Calculated properties

Q: What does r2SCANh give for Cd₂Zn₆SeSTe₆ (Cm, no. 8)?
A: The calculated energy band gap is 1.76 eV.

Q: What does r2SCAN+D3(BJ)-ATM give for a neutral O vacancy in NbOBrI2 (C2) (30-atom cell) (remark: doubtful: differences from other cells or methods may come from unequal k-meshes, smearings or other settings)?
A: The highest spin magnetic moment among all atomic sites is 0.302 μ_B.

Task: estimate the HSE12+SOC result for Nb3W2Mo (P4mm).
Answer: calculated energy band gap 0.00 eV

Q: What does DFT-PBEsol give for SrAgZn₂In(1 0 0) surface (Imm2, no. 44) (8.6 Å thick)?
A: The γ_surf is 0.83 J/m2.

Task: estimate the DFT-HSE06 result for CdZn₃S₃Te (Cm, no. 8).
Answer: calculated minimum direct band gap 1.212 eV

Task: estimate the DFT-r2SCAN result for the point defect Ta_Hf in HfPd₂Ag (P4/mmm, no. 123) (1 out of 8) (remark: doubtful).
Answer: energy of substitution 1.64 eV

Task: estimate the B3PW91 result for RuOs₃Te₄Se₄ (C2/m, no. 12).
Answer: calculated energy band gap 0.84 eV

Task: estimate the DFT-PBEsol result for ZnCd4S3Se2 (Immm).
Answer: ΔHf -0.49 eV/atom

Task: estimate the rVV10 result for the neutral point defect Vac_Se (site 1 of 4) in SnPt₃Se₈ (P-3m1, no. 164) (supercell of 36 atoms).
Answer: near-Fermi-level density of states (DOS, window half-width ≈ 0.4 eV) 0.294 states/eV per atom

Q: What does DFT-PBEsol give for the (110) surface of HfAgZn (I4mm) (10.8 Å film)?
A: The near-Fermi-level density of states (DOS, window half-width ≈ 0.2 eV) is 0.698 states/eV per atom.

Q: What does DFT-HSE06 give for the neutral point defect Vac_Ge (site 9 of 11) in SnGe₁₁ (Pm, no. 6) (24-atom supercell, Sn-rich conditions) (remark: doubtful: it includes the strain energy of another functional's geometry)?
A: The formation energy E_f is 2.37 eV.

Q: What does DFT-PBEsol give for the neutral point defect Vac_Au in La₂AuAl₇ (P4mm, no. 99) (supercell of 40 atoms)?
A: The near-Fermi-level density of states (DOS, window half-width ≈ 0.4 eV) is 0.387 states/eV per atom.

Q: What does PBEsol+DMFT give for Mn₂IrSi(1 1 0) surface (F-43m, no. 216) (4.1 Å thick)?
A: The maximum long-time d-shell magnetic moment in the paramagnetic phase is 3.916 μ_B and the largest instantaneous d-shell magnetic moment is 4.007 μ_B.

Q: What does r2SCAN+D3(BJ)-ATM give for the (001) surface of YZr5In6 (Immm) (13.4 Å film) (remark: doubtful: it includes the strain energy of another functional's geometry)?
A: The γ_surf is 1.55 J/m2.

Task: estimate the rVV10 result for Pb4Cd2O4Br3Cl (P1).
Answer: ΔHf -1.31 eV/atom

Q: What does BEEF-vdW give for the point defect Fe_Sb in rhombohedral elemental antimony (1 out of 32) (remark: doubtful: it includes the strain energy of another functional's geometry)?
A: The energy of substitution is 2.11 eV.

Q: What does DFT-r2SCAN give for BaYCo₄P₄(1 0 1) surface (P4/mmm, no. 123) (10.6 Å thick)?
A: The γ_surf is 1.19 J/m2.

Q: What does DFT-HSE06 give for a (110) film of MgInSnBi (about 7 Å thick (on the ordered crystal's own axes)) (remark: doubtful: this k-mesh is coarse for a metal)?
A: The E_vac − EF is 4.06 eV.

Q: What does DFT-r2SCAN give for MnFe2Al (F-43m)?
A: The near-Fermi-level density of states (DOS, window half-width ≈ 0.4 eV) is 0.903 states/eV per atom, the spin polarization around the Fermi energy is -0.44 % and the highest spin magnetic moment among all atomic sites is 3.241 μ_B.

Q: What does DFT-HSE06 give for the (100) surface of BaSrRu2O6 (I-42m) (8.3 Å film)?
A: The VBM depth below vacuum is 5.08 eV.

Task: estimate the DFT-HSE06 result for the point defect Al_Cd in Cd₂HgZnSe₄ (Amm2, no. 38) (1 out of 8) (remark: doubtful: it includes the strain energy of another functional's geometry).
Answer: energy of substitution 0.41 eV

Task: estimate the DFT-HSE06 result for Cd₃O₂S (Cc, no. 9).
Answer: ΔHf -0.91 eV/atom

Q: What does DFT-r2SCAN give for the (110) surface of BaVS3 (C2221) (17.2 Å film)?
A: The γ_surf is 0.23 J/m2.

Task: estimate the DFT (LDA) result for Heusler NbNi₂Sn (remark: doubtful: it includes the strain energy of another functional's geometry).
Answer: ΔHf -0.24 eV/atom